CsBe₃NiF₉ [P-6c2, #188] was studied in PBE+U, where its formation energy per atom equals -3.27 eV per atom.

Ag₇Cu₅Sn₃Sb [Pmm2, #25] ([001]–[010] shear strain: +3.38%) was studied in LDA, where its D(E) averaged from about 0.4 eV below to about 0.4 eV above EF equals 0.264 states/eV per atom.

Within PBEsol+D3(BJ), ordered SnS₁.₅Se₀.₅ [P3m1, #156] is found to have a computed minimum direct band gap of 1.004 eV.

Within PBEsol, ordered Cd₀.₅Zn₀.₅Se [P-4m2, #115] is found to have a mh* (harmonic average over directions) of 0.171 m_0.